Rb2NiCl5 (I4mm, #107), Ba dopant on a Rb site, 1 out of 8 | WC (remark: doubtful) | calculated width of the largest electronic gap close to EF 0.433 eV
Mn3Sn (P6_3/mmc, #194) | GGA-PBEsol | lattice parameter a 5.366 Å | c-axis lattice parameter 4.247 Å | volumetric mass density 8.891 g/cm³ | mean nearest-neighbour (NN) spacing 2.492 Å | smallest interatomic separation 2.427 Å
Fe8Pt(100) surface (I4/mmm, #139), 4.3-Å-thick slab | GGA-PBEsol | work function Φ 4.00 eV
ScTl5S4 (C2/m, #12), 2D slab, layer count 1 | TASK | CBM depth below vacuum 2.66 eV